Task: estimate the r2SCAN+U result for KFe(HPO3)2 (P63mc).
Answer: 1D u_rms(K) at 298 K 0.139 Å, 1D u_rms(Fe) at 298 K 0.087 Å, 1D u_rms(H) at 298 K 0.162 Å, 1D u_rms(P) at 298 K 0.083 Å and 1D u_rms(O) at 298 K 0.131 Å